DFT results

Q: What does RPBE//rev-vdW-DF2 give for dissociation of adsorbed CNH₂ into CNH* and H* on Al-terminated θ-CuAl₂(001)?
A: The activation barrier from the adsorbed reactant is 1.36 eV.

Q: What does r2SCAN on r2SCAN+rVV10 geometries give for a surface Ga atom (bonded to 4 O, and to S of the adsorbate; 1.9 Å below the adsorbate-free surface's top heavy atom) beside the adsorbed product of the step OH* + EtSH → SEt* + H2O on OH-terminated β-Ga₂O₃(010) with 5.8 terminal and 5.8 bridging hydroxyls per nm² (coverage 0.73 × 10¹⁴ cm⁻²) (remark: the product may have lower forms)?
A: The Bader charge of Ga (ground state) is 1.78 e and the Bader charge of Ga (with the core hole, counting its charge) is 2.10 e.

Q: What does scalar-relativistic r2SCAN give for an isolated pair of neutral N and As atoms (lowest electronic state found, classical scattering by the repulsive part of the potential, by centre-of-mass energy) (remark: not checked against measurements)?
A: The momentum-transfer cross section (at 100 eV) is 2.40 Å², the momentum-transfer cross section (at 300 eV) is 1.36 Å², the momentum-transfer cross section (at 1000 eV) is 0.628 Å² and the momentum-transfer cross section (at 3000 eV) is 0.275 Å².

Task: estimate the r2SCAN+rVV10 result for the reaction [C2H3O2]* + AlMe3 → Me* + [C2H3O2]AlMe2 (AlMe3 = trimethylaluminium) at a full inhibitor layer of acetic acid (bound by AcOH + OH* → C2H3O2* + H2O; 3.4 per nm²) on amorphous SiO2 with 4.1 OH per nm² (1.45 nm² cell) (remark: not checked against measurements; from a constrained structure, not a true saddle; one patch of a glass that a learned potential made; the slab has a lower form).
Answer: transition-state energy (relative to the separated reactants) -0.05 eV and activation barrier (from the adsorbed state) 1.20 eV

Q: What does rev-vdW-DF2//r2SCAN+rVV10 give for the etch step SF6(g) → 2 F (each on 2 Cu) + SF4 (on 1 Cu), where the SF4 is held only through its F, with no bond from its S to the surface (SF6 breaking its S-F bond) on clean Cu(100) (surface unit cell of 1.01 nm²) (remark: not checked against measurements; a structure isn't fully relaxed)?
A: The activation barrier (from the adsorbed state) is 0.15 eV, the transition-state energy (relative to the separated reactants) is -0.02 eV, the reverse barrier is 2.47 eV and the overall barrier (largest rise from any state to a later one) is 0.15 eV.

Task: estimate the LDA + Kubo-Greenwood on PBEsol geometries result for antisite disorder in ruthenium aluminide (RuAl) in Pm3̄m, cubic (direction-averaged, atomic motion neglected, long-range order 0.00, ordered limit 1, random limit 0) (remark: not checked against measurements; run without spin, though such a defect may be magnetic; a cell changed shape, which a film might not allow).
Answer: residual resistivity 182 μΩ cm

Task: estimate the B2GP-PLYP-D3(BJ)//ωB97X-D3(BJ) result for the gas-phase dissociation Te(vinyl) → Te + C2H3 (remark: not checked against measurements).
Answer: bond dissociation energy at 0 K 2.64 eV

Task: estimate the ωB97M-V//ωB97X-D3(BJ) result for the dissociative attachment process e + CH₂FCl → H + CHFCl⁻ in the gas phase (remark: not checked against measurements).
Answer: thermochemical threshold energy at 0 K 3.03 eV

Task: estimate the transition-state theory on PBEsol with r2SCAN+rVV10's prefactor result for Ir_1 on Mo(110) (remark: the same calculation in r2SCAN+rVV10 missed its lab check on barriers).
Answer: rate per path of hopping in the easiest direction (25 °C) 0.024 s⁻¹, rate per path of hopping in the easiest direction (100 °C) 14 s⁻¹, rate per path of hopping in the easiest direction (250 °C) 19000 s⁻¹ and rate per path of hopping in the easiest direction (400 °C) 1e+06 s⁻¹

Q: What does harmonic transition-state theory on optB88-vdW//rev-vdW-DF2 give for *Mo(NH)Cl₃ → *MoCl₃ + *NH on β-Mo₂N(001) (Mo/N-terminated) (remark: the same calculation in rev-vdW-DF2 missed its lab check on barriers; the program warned about an electronic state; a much lower path may exist)?
A: The log10 of the forward rate constant in s⁻¹ (200 °C) is -0.6, the log10 of the forward rate constant in s⁻¹ (300 °C) is 1.7 and the log10 of the forward rate constant in s⁻¹ (400 °C) is 3.4.

Task: estimate the PBEsol + transition-state theory with r2SCAN vibrations result for V(Si) in titanium disilicide (TiSi₂) in Cmcm, orthorhombic (remark: the same calculation in r2SCAN missed its lab check on diffusion in compounds).
Answer: log10 of the defect's own diffusion coefficient in cm²/s at 300 °C (along a) -7.7

Task: estimate the ωB97M-V//ωB97X-D3(BJ) result for gaseous ReO (name: rhenium monoxide) (remark: a ground state's spin is unsure; lacks the spin-orbit correction).
Answer: electronic energy of the sextet relative to the quartet 0.22 eV